{"compound": "hydroxylated (0001) surface of α-Al2O3 with a bridging OH density of 15.3 nm⁻²", "system": "C atom (in C8H24N4Ta; bonded to 3 H and N; one of 8 alike) of the adsorbed product of the step O-H* + Ta(NMe2)5 → O-Ta(NMe2)4* + HNMe2, at a coverage of 0.73/nm²", "method": "PBEsol ΔSCF on r²SCAN+rVV10 geometries", "remark": "its lab check passed, but had no case like this; the product may have lower forms", "core-level C 1s binding energy (from the vacuum level of the adsorbate-free surface, calibrated to one measured line) [eV]": 289.41}
{"compound": "pristine (111) facet of Cu", "system": "ordered monolayer of the phosphonic acid C11H26NO3P (R-PO(OH)2 → RPO3H* + ½ H2, R = 11-aminoundecyl), coverage 4.55 molecules nm⁻², 1 per surface cell", "method": "r²SCAN+rVV10 on rev-vdW-DF2 geometries", "remark": "this kind of calculation missed its lab check; such changes were mostly too negative", "change in work function on coating [eV]": -0.54}
{"compound": "organosilicate glass (SiCOH) with two methyl groups to three Si (modelled as Si27C18O45H54)", "system": "reaction Si-CH3 + NH3 → Si-NH2 + CH4 of one molecule with one Si-CH3 bond, at one 1.83 Å bond picked for a low transition state, with the attacked Si bonded to 3 O and 1 C, and the leaving C to 3 H and 1 Si at angles of 110°, 110° and 113° to the bond, with the molecule beside it, before it reacts", "method": "r²SCAN+rVV10", "remark": "the glass is a bond-switching model", "Bader charge of the attacked Si [e]": 3.15, "Bader charge of the leaving C [e]": -0.63, "Bader charge of the molecule's N [e]": -1.28, "Bader charge of the transferred H [e]": 0.42}
{"compound": "gaseous CoS", "system": "name: cobalt monosulfide", "method": "binary-encounter-Bethe (BEB) theory on Hartree-Fock orbitals with an ωB97M-V threshold", "remark": "not checked against measurements; Hartree-Fock's electronic state may differ from DFT's", "peak total electron-impact ionization cross section [Å²]": 6.76, "electron energy at the peak of the ionization cross section [eV]": 64}
{"compound": "cubic Sc2O3", "space_group": "Ia-3", "system": "Al dopant on a Sc site, lowest-energy structure taken separately for each charge", "method": "HSE06", "remark": "the supercell may bias an open shell's anisotropy; not checked against measurements", "change in formation energy at a hydrostatic volume change of -1.5% (charge -1, Fermi level at the valence band top) [meV]": -96, "change in formation energy at a hydrostatic volume change of +1.5% (charge -1, Fermi level at the valence band top) [meV]": 88, "change in formation energy at -2% biaxial strain in the (001) plane in the most favourable orientation (charge -1, Fermi level at the valence band top) [meV]": -213, "change in formation energy at +2% biaxial strain in the (001) plane in the most favourable orientation (charge -1, Fermi level at the valence band top) [meV]": 37, "change in formation energy at -1% strain under uniaxial stress along [110] in the most favourable orientation (charge -1, Fermi level at the valence band top) [meV]": -60, "change in formation energy at +1% strain under uniaxial stress along [110] in the most favourable orientation (charge -1, Fermi level at the valence band top) [meV]": -10}
{"compound": "gas-phase reaction HfCpCl3 + cyclo[OSiH2OSiH2OSiH2OSiH2] → Hf(OSiH2OSiH2OSiH2OSiH2Cl)CpCl2", "system": "second reactant: a molecular model of a siloxane ring of four Si; surface modeled: silica", "method": "ωB97X-D3(BJ)", "Hirshfeld charge on the Hf in the product [e]": 0.64, "Hirshfeld charge on the Si at the reaction site in the product [e]": 0.43}
{"compound": "isolated F⁰–Ne⁰ atom pair", "system": "lowest state found, referenced to the free atoms", "method": "scalar-relativistic r²SCAN", "remark": "not checked against measurements", "interaction energy (0.07 Å apart) [eV]": 11651.8, "interaction energy (0.1 Å apart) [eV]": 6913.7, "interaction energy (0.125 Å apart) [eV]": 4847.2, "interaction energy (0.15 Å apart) [eV]": 3570.4, "interaction energy (0.2 Å apart) [eV]": 2156.6, "interaction energy (0.25 Å apart) [eV]": 1413.4}
{"compound": "H-loss channel forming NiCl⁻ in DEA to gaseous NiHCl", "method": "CCSD(T)//ωB97X-D3(BJ)", "remark": "not checked against measurements; a ground state's spin is unsure", "thermochemical threshold energy at 0 K [eV]": 1.07}
{"compound": "gas-phase ligand exchange Rh(acac)(cod) + Zn(C2H5)2 → Rh(C2H5)(cod) + Zn(C2H5)(acac)", "system": "acac: acetylacetonate, cod: 1,5-cyclooctadiene", "method": "ωB97X-D3(BJ)", "reaction entropy at 298 K and 1 bar [J/(mol K)]": 11.0, "zero-point contribution to the reaction enthalpy [kJ/mol]": -5.7}
{"compound": "Se adatom (on S face) on free-standing Janus 2H-MoSSe monolayer", "method": "dielectric-dependent range-separated hybrid r²SCAN", "remark": "such values missed their lab check", "transition level above valence band (+1/0) [eV]": 0.14, "transition level below conduction band (+1/0) [eV]": 2.46, "transition level relative to the vacuum level (+1/0) [eV]": -6.20}
{"compound": "indium phosphide (InP)", "space_group": "F-43m", "system": "stretched along [111] with all other stress components relaxed to a constant 2 GPa hydrostatic tension, stress and strain in excess of their hydrostatic values", "method": "PBEsol", "true tensile stress (at 15% tensile strain) [GPa]": 10.1, "true tensile stress (at 16.2% tensile strain) [GPa]": 9.96, "true tensile stress (at 17.5% tensile strain) [GPa]": 9.63}
{"compound": "near-interfacial V_O in model 2 of an amorphous SiO2/InGaZnO4 bilayer, both layers amorphous", "system": "1.8 Å into the amorphous SiO2 from interface 1, total charge 0, reaction: Si-Si + H2 → Si-H + H-Si", "method": "r²SCAN+rVV10 + transition-state theory with a kT/h prefactor", "remark": "one path at one site in one model; not checked against measurements", "log10 of the zero-point-corrected forward rate per second (at 125 °C)": -6.7, "log10 of the zero-point-corrected forward rate per second (at 400 °C)": 1.5, "log10 of the zero-point-corrected reverse rate per second (at 125 °C)": -28.5, "log10 of the zero-point-corrected reverse rate per second (at 400 °C)": -11.3}
{"compound": "monoclinic HfO2", "system": "interstitial N atom, spin-polarized, total moment 0 μB at charge state +1 and 1 μB at charge state 0, not the lowest-energy structure but a metastable one at charge state 0", "method": "r2SCAN", "remark": "one vibration describes it poorly; the host also self-traps holes; such barriers missed their lab check, and real ones can be far lower", "classical capture barrier from the configuration-coordinate curves (hole capture at charge 0) [eV]": 0.06}
{"compound": "self-trapped-hole peroxide state (q = +2) in a-In-Ga-Zn-O with In:Ga:Zn = 2:1:2", "system": "charge +2, as a peroxide ion, with O bonded to Ga at 1.90 Å, Zn at 2.12 Å, and O bonded to Zn at 2.06 Å, Zn at 2.40 Å, In at 2.43 Å", "method": "r2SCAN", "remark": "a learned potential made the glass; the holes would rather be in the valence band", "O-O bond length [Å]": 1.508, "highest harmonic wavenumber of the defect's atoms, with the host held [cm-1]": 823, "mean Bader charge of that O [e]": -0.71}
{"compound": "clean (0001) surface of ruthenium", "system": "reaction CoCp(CO)2 → CoCp(CO)2* (between the inhibitors; CoCp(CO)2 = dicarbonyl(cyclopentadienyl)cobalt) at a full inhibitor layer of bis(dimethylamino)dimethylsilane (bound by SiMe2(NMe2)2 → SiC6H17N2* + ½ H2; 1.9 per nm²), 1.57 nm² periodic slab, gas held at 10 Pa", "method": "transition-state theory on r²SCAN+rVV10", "remark": "not checked against measurements; from a constrained structure, not a true saddle; the inhibitors move aside, over an unknown barrier; the top may be a constrained point on the way into the layer; with estimated vibrations", "log10 of the prefactor of the reaction from the adsorbed state in s⁻¹ (250 °C)": 12.1, "log10 of the rate constant of the reaction from the adsorbed state in s⁻¹ (250 °C)": 9.4}
{"compound": "Si–Si bond rupture in aqueous medium with HF as the etching species (silicon represented by the cluster SiH2(OH)–Si(SiH3)3)", "system": "with 3 extra explicit water molecules and 1 M etchant, via an associative route", "method": "PBE0-D3(BJ)/SMD//B3LYP-D4", "remark": "this method missed its lab check", "Gibbs energy barrier at 25 °C (largest rise from the reactants or any minimum reached first) [kJ/mol]": 53.3, "log10 of the Eyring rate per bond in s⁻¹ (25 °C, 1 mol/L of etchant)": 3.5}
{"compound": "the gas-phase reaction GaMe2(OiPr) + H2O → GaMe(OH)(OiPr) + CH4", "method": "transition-state theory on ωB97M-V//PBE0-D3(BJ)", "remark": "not checked against measurements; the barrier from the reactants' complex may be much higher", "log10 of the rate per molecule in s⁻¹ under 100 Pa of the co-reactant (200 °C)": -5.3, "log10 of the rate per molecule in s⁻¹ under 100 Pa of the co-reactant (300 °C)": -4.0, "log10 of the rate per molecule in s⁻¹ under 100 Pa of the co-reactant (400 °C)": -3.0}
{"compound": "amorphous In-Ga-Zn oxide (In:Ga:Zn = 4:2:3)", "system": "In atom (bonded to 6 O; 3.51 Å from the defect) at interstitial H (charge +1; as a hydroxyl; nearest metals Zn at 2.3 Å, Zn at 2.4 Å, Zn at 2.4 Å, In at 2.5 Å and Ga at 3.0 Å)", "method": "r2SCAN", "remark": "such values missed their lab check, which had only other elements; a learned potential made the glass", "quadrupole coupling C_Q of ¹¹⁵In [MHz]": 292, "field-gradient asymmetry η": 0.59}
{"compound": "wurtzite GaN with Sc on 50% of the cation sites, with the dopants filling whole columns along c", "system": "stress-free, Ga24Sc24N48 cell, single domain", "method": "HSE06", "remark": "the same calculation in r2SCAN+rVV10 missed its lab check", "piezoelectric constant d33 [pm/V]": 23.4, "piezoelectric constant d31 [pm/V]": -8.4, "piezoelectric constant d15 [pm/V]": -2.4, "piezoelectric constant d33,f of a clamped film (along c) [pm/V]": 11.78}
{"compound": "the gas-phase dissociative electron attachment e⁻ + BrO2 → BrO + O⁻", "method": "r²SCAN-D4//ωB97X-D3(BJ)", "remark": "not checked against measurements", "thermochemical threshold energy at 0 K [eV]": 0.87}
{"compound": "an extra Zn atom in porous organosilicate glass (SiCOH) with two methyl groups to three Si", "system": "charge +1, Fermi level at mid-gap, mean over cells' lowest sites", "method": "HSE06 on r²SCAN geometries", "remark": "not checked against measurements; the glass is a bond-switching model", "solution energy (against a free Zn atom) [eV]": 0.98}
{"compound": "gas-phase dissociative ionization e⁻ + BMe2(iPr) → BMe(iPr)⁺ + CH3 + 2 e⁻", "method": "B2GP-PLYP-D3(BJ)//ωB97X-D3(BJ)", "remark": "not checked against measurements", "thermochemical threshold energy at 0 K [eV]": 10.13}
{"compound": "otherwise clean GaN(10-10)", "system": "reaction CH3* → CH2* + H* (decomposition of an adsorbed fragment; the group's H moves to a surface N atom that is three or more bonds from its site, and its C atom bonds to a surface Ga atom that is two bonds from its site) at two bonded surface atoms (Ga-CH3 and N-H), 1.32 nm² cell", "method": "rev-vdW-DF2//r²SCAN+rVV10", "remark": "r2SCAN+rVV10 missed its lab check on barriers", "activation barrier [eV]": 2.24, "reverse barrier [eV]": 2.13}
{"compound": "SiGe (F-43m) at a substitutional Sb doping level of 7.3×10²⁰ cm⁻³ (Ge-site dopant fraction x = 3.12%)", "system": "ordered alloy, periodic dopants in charge state q = 0, undoped lattice parameters from r2SCAN, w/o SOC", "method": "TASK on r²SCAN geometries", "remark": "the same calculation in HSE06 missed its lab check", "calculated change in the band gap (undoped host with as many electrons in jellium) [eV]": -0.025, "optical effective mass (undoped host with as many electrons in jellium) [m_e]": 0.352, "unscreened plasma energy (undoped host with as many electrons in jellium) [eV]": 1.69}
{"compound": "free-standing (100) slab of tetragonal (P42/nmc) ZrO2 with 8 cation layers", "system": "orientation given for a 3.6 × 3.6 × 5.2 Å bulk cell, excess oxygen bound as peroxide, 3 O per 37 Å² cell on each surface", "method": "r²SCAN+rVV10", "remark": "not checked against measurements; it may have no barrier to the lower form; only metastable", "surface energy (mean of both faces, relative to the crystal and free O2 at 0 K) [J/m²]": 2.33, "energy relative to the bulk monoclinic (P21/c) phase and free O2 at 0 K [meV per cation]": 739.5, "energy above the lowest structure found for this film [meV per cation]": 35, "magnitude of the difference between its faces' vacuum levels [eV]": 0.00}
{"compound": "Si(111), with one H on each top Si atom", "system": "etch step (*Si)GeHCl2 → *SiCl + GeHCl(g) (GeHCl leaving), 1.15 nm² cell", "method": "transition-state theory on rev-vdW-DF2//r²SCAN+rVV10", "remark": "r2SCAN+rVV10 missed its lab check on barriers; the products lie above the transition state", "log10 of the rate constant of crossing the barrier in s⁻¹ (25 °C)": -5.9, "log10 of the rate constant of crossing the barrier in s⁻¹ (250 °C)": 2.2, "log10 of the rate constant of crossing the barrier in s⁻¹ (600 °C)": 6.5}
{"compound": "second transition state in the aqueous cleavage of the Si-O bond of Si(CH3)3-OSiH3 (a cluster model of a low-k organosilicate) by H2O2 (keeping its O-O bond)", "system": "3 further explicit waters, etchant at 1 mol/L, associative path; at this point: Si-O breaks and 2 H transfers", "method": "ωB97M-V/SMD//B3LYP-D4", "Si-O Wiberg bond order (bond to the leaving group)": 0.41, "intrinsic atomic orbital charge on the central Si [e]": 1.49, "intrinsic atomic orbital charge on the leaving O [e]": -1.00}
{"compound": "bare amorphous InGaZnO4", "system": "surface Zn atom (bonded to 3 O, and to O of the adsorbate; 1.7 Å below the adsorbate-free surface's top heavy atom) beside intact adsorbed RuO4, coverage 0.86 per nm²", "method": "PBEsol ΔSCF on r²SCAN+rVV10 geometries", "remark": "its lab check passed, but had no case like this; one small patch, and a learned potential made the glass", "core-level Zn 2p3/2 binding-energy shift (relative to the substrate's own line) [eV]": 0.57}
{"compound": "reaction chd* → cyclo[CH2CHCHCHCHCH]* + H* on N/Ti-terminated TiN(100)", "system": "chd: 1,3-cyclohexadiene", "method": "rev-vdW-DF2", "remark": "not checked against measurements", "reaction energy (each species adsorbed separately) [eV]": 0.23}
{"compound": "methylated amorphous SiO2 with 2.8 Si-CH3/nm² and 1.4 OH/nm² (model of SiOCH)", "system": "reaction O-[C3H9Si]* + Hf(NMe2)4 → O-Hf(NMe2)3* + [C3H9Si]NMe2 (Hf(NMe2)4 = tetrakis(dimethylamido)hafnium) at a full inhibitor layer of (dimethylamino)trimethylsilane (bound by SiMe3(NMe2) + H* → SiC3H9* + C2H7N; 0.7 per nm²), 1.45 nm² periodic slab, gas held at 10 Pa", "method": "transition-state theory on ωB97M-V//r²SCAN+rVV10", "remark": "not checked against measurements; an unconfirmed saddle; one patch of a glass that a learned potential made; the slab may have a lower form; with estimated vibrations", "log10 of the rate constant of the reaction from the adsorbed state in s⁻¹ (250 °C)": -3.0}
{"compound": "cubic BP", "system": "Zr dopant on a B site", "method": "r²SCAN with HSE06 band edges", "remark": "unreliable, as a larger cell changes the relaxation energy greatly; this method missed its lab check on levels", "mean phonon energy (hole capture at charge 0) [meV]": 25}
{"compound": "aqueous cleavage of the Si-O bond of SiH-O at a corner of the cage Si4O6, whose other corners bear H (a cluster model of hydrogen silsesquioxane) by F⁻", "system": "with 3 extra explicit water molecules and 1 M etchant, via an associative route", "method": "B3LYP-D4/C-PCM", "remark": "this method missed its lab check; rough, as its top isn't a saddle", "Gibbs energy rise at 25 °C (between the two points that set ωB97M-V's barrier) [kJ/mol]": 32.8}